Computed values

WC run on Ca₃InO (space group Pm-3m, No. 221), under 4 GPa pressure finished: mean atomic volume = 20.9 Å3/atom
HSE06 run on Cd3Se2Te (space group P3m1), -1.5% biaxial strain in the (0001) plane finished: strain perpendicular to the (0001) plane = 1.236 %
mBEEF run on SrPb₂SnTe₄ (space group P4/mmm, No. 123) finished: electron effective mass = 0.14 m0
HSE06 run on B19 MoRh, sheared by +4.5% between the [100] and [001] axes finished: calculated band gap = 0.00 eV [expt.: unstrained MoRh (phase not stated): band gap 0 eV (a metal, no gap)]
r²SCAN run on chalcopyrite CdGeAs₂, uniaxial strain ε = -3% along [110] finished: elastic strain energy = 6.050 meV per atom, σ (uniaxial, tension positive) = -2.589 GPa
mBEEF run on Pb₄SSe₂Te (space group R3m, No. 160) finished: calculated band gap = 0.80 eV
r²SCAN run on Nb₄N₅ (space group I4/m, No. 87), uniaxial ε_[100] = +1.5%, ε_⊥ = 0 finished: nearest-neighbor distance averaged over all atoms = 2.115 Å, shortest N–X distance (X in the first shell) = 2.084 Å, maximum distance from N to its first-shell neighbors = 2.257 Å
HSE06 run on GaAl₃As₃P (space group R3m, No. 160) finished: calculated band gap = 2.04 eV